Calculated properties

Hg2ZnTe3 (Cc); r2SCAN+rVV10; density 7.28 g/cm³; energy above competing phases 5 meV/atom; cohesive energy 2.06 eV/atom
MnVO₄ (Cmcm); r2SCAN+U; volume 11.8 Å³ per atom
TiTa₂S₆ (P6₃/mcm); r2SCAN; volume 20.5 Å³ per atom
ThMnB₂ (Pnma), (011) surface; r2SCAN; surface energy 1.74 J/m²
Cs2AuI5 (I4mm); r2SCAN+rVV10; density-of-states mass of the electrons 1.62 mₑ; density-of-states mass of the holes 1.97 mₑ; electrons' least distance to the next band, among the states near their edge 2.26 eV; electron mass in the lightest direction 0.45 mₑ; electron mass in the heaviest direction 20.86 mₑ; distance from the electrons' edge to the other spin's 0.00 eV
Hf₃N₄ (hafnium(IV) nitride) (Pnma); r2SCAN; density 11.97 g/cm³; energy above competing phases 83 meV/atom; cohesive energy 7.25 eV/atom [experimental value: Hf3N4 (cubic (c-Hf3N4), I-43d): density = 13.06 g/cm³]
MgZn₈As₂Se₆ (Imm2); r2SCAN+rVV10; energy of formation -0.67 eV per atom
Cs₂Mg₂PtTiSb₂O₁₂ (P312); r2SCAN; density 4.77 g/cm³; energy above competing phases 6 meV/atom; cohesive energy 4.79 eV/atom